[r²SCAN+rVV10] Cs4CdCl6 (space group R-3c, rhombohedral): E_form = -2.12 eV/atom